Calculated properties

Crystal; Space group; System; Theory; Remark; Result
Cu2ZnGeTe4; I-4; -; HSE06+D3; -; E_form -0.22 eV/atom
LaIrO5; P-1; -; r2SCAN; -; theoretical band-gap energy 0.00 eV
hafnium zirconium nitride (Hf2ZrN4); No. 63; -; HSE06; -; E_form -1.71 eV/atom
radium bismuth molybdenum oxide (RaBi2Mo4O16); No. 15; -; r2SCAN+rVV10; -; "theoretical density 6.42 g cm⁻³; E_hull (compound itself excluded from the hull) -14 meV per atom; cohesive energy (E_coh) 5.49 eV/atom"
copper magnesium selenide (Cu2MgSe2); No. 164; -; r2SCAN; -; theoretical band-gap energy 0.97 eV
double perovskite Ba2MnWO6; Fm-3m; -; r2SCAN+U; -; volume 13.9 Å³ per atom
ThFe4Al8; I4/mmm; -; r2SCAN; -; E_form -0.35 eV/atom
manganese tin oxide (Mn2Sn3O8); No. 12; -; HSE06; -; theoretical E_g^dir 2.37 eV
niobium gallium germanide (NbGaGe); No. 43; (113) face; r2SCAN; -; surface formation energy 1.74 J/m^2
magnesium cadmium iron oxide (MgCdFe4O8); No. 216; -; r2SCAN+U; -; "theoretical density 5.08 g cm⁻³; E_hull (compound itself excluded from the hull) 39 meV per atom"
Pr2Ir2Ga; C2/c; -; r2SCAN; 4f moments left out; magnetic moment 0.00 Bohr magnetons per atom
Fe14AlGe; Pm-3m; -; r2SCAN; -; volume 11.9 Å³ per atom